Calculated properties

At the HISS level, the complex formed by an O vacancy and a H interstitial in monoclinic hafnium dioxide (O site with 3 Hf ligands, mean bond length 2.08 Å, net spin moment 1 μB when the charge is +2 and 0 μB when it is +1, metastable geometry at charge +1) (remark: one charge is never the lowest (negative U); the pair isn't bound at some charges; the host also self-traps holes; such values missed their lab check) shows an emission linewidth at 0 K for hole capture by the +1 charge state of 0.50 eV. At the binary-encounter-Bethe (BEB) theory on G0W0 levels//ωB97X-D3(BJ) level, gaseous Rh(OH)2 (name: dihydroxorhodium) (remark: not checked against measurements) shows a Maxwellian-averaged ionization rate coefficient at an electron temperature of 2 eV of 3.2e-16 m³/s, a Maxwellian-averaged ionization rate coefficient at an electron temperature of 3 eV of 2.5e-15 m³/s, a Maxwellian-averaged ionization rate coefficient at an electron temperature of 5 eV of 1.5e-14 m³/s and a Maxwellian-averaged ionization rate coefficient at an electron temperature of 10 eV of 7.4e-14 m³/s. At the TASK on r²SCAN+rVV10 geometries level, 2H-WSe2:Br (P63/mmc, 6.25% Se-site substitution, [Br] = 2.0×10²¹ cm⁻³) (layered bulk, neutral dopants in a periodic supercell, undoped r2SCAN+rVV10 lattice parameters, without SOC) (remark: not checked against measurements; the band is ill-defined at some k-points) shows a Bloch character of the unfolded band at the Fermi energy of 66 %, a fraction of the band's weight on bromine at the Fermi surface of 3.6 % and a projection of the pristine host band onto the atom the dopant replaces, at the Fermi surface of 2.3 %. At the LAK with a full core hole on r²SCAN geometries level, an O atom (neighbours In at 2.03 Å (which has 5 O), In at 2.05 Å (5 O), In at 2.09 Å (6 O)) in amorphous form of In2O3 (quenched sample no. 5, free of defects, convolved with a 1 eV broadening function, energies calibrated on the observed peak of ZnO) (remark: such values missed their lab check; a learned potential made the glass) shows a X-ray absorption onset E_onset at the O K edge (0.25 Mb criterion) of 531.43 eV, an O K-edge XAS centroid (528–548 eV) of 538.36 eV, an O K-edge NEXAFS peak position (1st of 2) of 533.3 eV and an O K-edge photoabsorption peak location (no. 2 of 2) of 536.1 eV. At the binary-encounter-Bethe (BEB) theory on G0W0 levels//ωB97X-D3(BJ) level, gaseous InMe(NMe2) (name: (dimethylamido)(methyl)indium) (remark: not checked against measurements) shows an E(σ_max) for electron-impact ionization of 72 eV. At the RPBE//rev-vdW-DF2 level, the reaction Ir(acac)(CO)2* → Ir(acac)(CO)* + CO* on Ir(111) precovered with 2.5 acac per nm² (1.61 nm² cell, acac: acetylacetonate) (remark: the reactant is unbound in this method, so this means little; the top lies below the separated reactants or products) shows a forward activation barrier from the adsorbed reactant of -0.02 eV. According to DFT-r2SCAN, substitutional P on an Si site at the coincidence interface between Pnma NiSi(010) and Ta-terminated WC-type TaN(0001) (solute coverage 1 atom per 1.42 nm², 5:19 coincidence cell, 7.4° rotation, TaN strained 3.5% and -3%) (remark: not checked against measurements; an idealized interface, with no sites tried inside the TaN; the host has moments that may be an artifact; the conductor would break within itself first) has a substitutional-solute segregation energy to the NiSi fracture surface from bulk NiSi (negative for favorable segregation) of -1.09 eV. According to DFT-r2SCAN, an Ag dopant on a Zn site in zinc-blende ZnSe (spin state with total moment 1 μB for defect charge 0 and 0 μB for defect charge -1) has a ΔQ (0/-1) of 1.61 amu^½ Å and a peak atomic displacement for the 0/-1 charge-state pair of 0.06 Å. According to B3LYP-D4/C-PCM, the aqueous cleavage of the Si-H bond of Si(SiH3)2(OH)-H (a cluster model of silicon) by HF with H3O⁺ (3 further explicit waters, etchant at 1 mol/L, its parts already together, associative path) (remark: this method missed its lab check) has a free-energy increase ΔG at 25 °C between the two states identified by ωB97M-V as setting the barrier of 78.1 kJ mol⁻¹. At the binary-encounter-Bethe (BEB) theory on G0W0 levels//ωB97X-D3(BJ) level, gaseous ReBr2 (name: rhenium dibromide) (remark: not checked against measurements) shows an electron-impact total ionization cross section (TICS) at 70 eV of 14.5 Å², an electron-impact total ionization cross section (TICS) at 100 eV of 13.6 Å², an electron-impact total ionization cross section (TICS) at 200 eV of 10.3 Å², an electron-impact total ionization cross section (TICS) at 500 eV of 5.84 Å² and an electron-impact total ionization cross section (TICS) at 1000 eV of 3.49 Å². According to harmonic transition-state theory on r²SCAN+rVV10//rev-vdW-DF2, the fragmentation of surface-bound CH2NH2 into CH2 and NH2 adsorbates on NiSi(010) (Ni and Si in the terminating layer, unit cell edges b < a < c) (remark: the same calculation in rev-vdW-DF2 missed its lab check on barriers) has a log10 of the forward rate constant in s⁻¹ at 200 °C of 1.6, a log10 of the forward rate constant in s⁻¹ at 300 °C of 3.8, a log10 of the forward rate constant in s⁻¹ at 400 °C of 5.4 and a log₁₀(k_−1/s⁻¹), reverse step, per site with θ = 1 for each reacting adsorbate, T = 300 °C of -1.8. According to ωB97M-V//ωB97X-D3(BJ), the gas-phase protolysis InCp + CH3CH2OH → In(CH3CH2O) + CpH has a ΔH of reaction at 298 K of 69.0 kJ mol⁻¹, a molar Gibbs energy change on reaction at 100 °C and a pressure of 1 bar of 62.5 kJ mol⁻¹, a molar Gibbs energy change on reaction at 200 °C and a pressure of 1 bar of 61.5 kJ mol⁻¹, a molar Gibbs energy change on reaction at 300 °C and a pressure of 1 bar of 60.7 kJ mol⁻¹ and a molar Gibbs energy change on reaction at 400 °C and a pressure of 1 bar of 60.1 kJ mol⁻¹. According to r²SCAN+rVV10, wurtzite GaN with Sr on 25% of the cation sites and Ti on 25% of the cation sites (stress-free, one quasi-random Ga24Sr12Ti12N48 cell) (remark: not checked against measurements) has a thickness-extensional coupling factor squared, k_t² of 4.8 %. According to DFT-HSE06, the complex formed by a Mg dopant on a Zn site and a Zn antisite on the Ga site in InGaZnO4 (indium gallium zinc oxide) in P2/m, No. 10 (cation-ordered structure, total magnetic moment 1 μB for q = 0 and 0 μB for q = -1) (remark: from an extrapolated curve; such values missed their lab check) has a structural relaxation energy of the q = 0 state from the atomic positions of the q = -1 state of 0.70 eV and a Huang–Rhys factor in charge state 0, starting from the geometry of charge state -1 of 20. At the r²SCAN + Landauer transport level, P solute at the Σ13(431)[-111] symmetric tilt grain boundary of fcc Cu (taking the place of copper atoms, 3.07 solute atoms per square nanometre) (remark: this method missed its lab check on pure metals' clean boundaries; may not be converged) shows an added area-specific resistance vs. the undoped boundary of 0.312 fΩ m², an areal resistance of 0.453 fΩ m², a R̄ of 34.4 % and a conductance per area from the Landauer formula of 0.7580 ×10¹⁵ S/m². At the DFT-r2SCAN level, a Ga atom (bonded to 4 O at 1.81 to 1.87 Å) (the 2nd highest in coupling of 3 such) in amorphous GaZnO_x (Ga/Zn = 1/5) (quenched structure 6, no defects) (remark: such values missed their lab check; a learned potential made the glass) shows a ⁷¹Ga C_Q of 12.9 MHz and a ηQ of 0.69.